Computed values

Formula; Symmetry; System; experiment; Theory; Remark; Result
AlNb4C2P; P-6m2, hexagonal; -; -; r2SCAN; -; density of states within about 0.2 eV of the Fermi level 0.372 states/eV per atom
Pb2SrTe3; P-3m1, trigonal; -; -; r2SCAN; -; mean electron mass 0.20 electron masses
AlAsSiS; -; two-dimensional (2D) nanosheet; -; GAM; doubtful; ionization potential 5.7 eV
AuCr4GeC2; P-6m2, hexagonal; point defect Co_Cr (site 2 of 2), site fraction 1/16; -; r2SCAN; doubtful; "spin polarisation near the Fermi level 29.76 %; largest spin moment on one atom 2.481 μB"
Cs3IrH6; Fm-3m; (110) surface, 6.3 Å film; -; HISS+SOC; -; electron affinity 1.0 eV
sodium monouranate (Na2UO4); Pbam, orthorhombic; (1 0 0) surface plane, slab thickness = 5.7 Å; -; PBEsol+U+D3(BJ); -; electron affinity 2.6 eV
La2Pd3Ge5; C2/c; neutral Ge vacancy (site 1 of 3), 40-atom cell, from the pure elements; -; r2SCAN; -; defect formation energy 1.0 eV
PdCuSn2; P-3m1; (11-20) surface, 6.1 Å film; -; r2SCAN+SOC; doubtful: it includes the strain energy of another functional's geometry; surface energy 1.0 J/m²
Ir3Co; R-3m; (11-20) surface, 8.0 Å film; -; HSE06; doubtful: it includes the strain energy of another functional's geometry; surface energy 3.0 J/m²
monoclinic fergusonite lutetium niobate; -; point defect Au_Nb, site fraction 1/4; -; PBEsol; -; substitution energy 11.3 eV
Cu2YSi2(1 0 0) slab; I4/mmm, tetragonal; slab thickness = 5.9 Å; -; r2SCAN+SOC; -; work function 4.2 eV
Nb2Ta2HfC5; R-3m, rhombohedral; neutral point defect V_Hf, relative to the pure elements, supercell of 40 atoms; -; PBEsol; -; defect formation energy 7.0 eV
AgTi3(1 0 0) slab; P4/nmm, tetragonal; slab thickness = 7.2 Å; -; HSE06; doubtful: it includes the strain energy of another functional's geometry; surface energy 1.9 J/m²
VHf2C3; I4/mmm, tetragonal; point defect B_C (next to 2 Hf and 4 V), site fraction 1/15; -; r2SCAN; -; "lattice constant a 3.206 Å; lattice constant c 13.43 Å; mean distance from the doped site to its 6 nearest neighbours 2.305 Å; change in volume per atom 0.918 %"
Mo2WNbC2; P21, monoclinic; -; -; SOGGA; -; density of states within about 0.4 eV of the Fermi level 0.497 states/eV per atom
Co3RbO6(0 1 0) slab; C2/m, monoclinic; slab thickness = 16.8 Å; -; PBEsol; -; "density of states within about 0.2 eV of the Fermi level 0.565 states/eV per atom; spin polarisation near the Fermi level -81.91 %; largest spin moment on one atom 1.793 μB"
vanadyl phosphate (VPO5); -; neutral antisite vanadium on the P sublattice in a sheet, periodic cell with 28 atoms; -; LDA; -; electron affinity 6.4 eV
Al2In2PSb3; Pm, monoclinic; neutral point defect V_In (next to 1 P and 3 Sb), relative to the pure elements, supercell of 32 atoms; -; r2SCAN; -; defect formation energy 1.9 eV
Bi3Te2Se2(1 1 0) slab; C2/m, monoclinic; slab thickness = 8.3 Å; -; r2SCAN; -; electron affinity 4.2 eV
Pt2Sn3; P63/mmc; -; a = 4.334, c = 12.96 Å (hexagonal, X-ray diffraction); PBEsol; -; "lattice constant a 4.354 Å; lattice constant c 13.01 Å"
HfSn2Se6; P-3m1; neutral Se-on-Sn antisite, 36-atom cell, from the pure elements; -; r2SCAN+D3(BJ); -; defect formation energy 2.0 eV
Sn3RhLa; I4mm, tetragonal; neutral point defect B_i, periodic cell with 25 atoms; -; HSE06; -; density of states within about 0.4 eV of the Fermi level 0.316 states/eV per atom
Ga2S3; I41md; -; Ga2S3 (Cc): band gap 3.4 eV; PBEsol; -; "computed widest gap near the Fermi level 2.499 eV; computed gap between filled and empty levels 2.499 eV"
WTa2C3(0 0 1) slab; I4/mmm, tetragonal; slab thickness = 6.6 Å; -; HSE03; doubtful: it includes the strain energy of another functional's geometry; surface energy 1.5 J/m²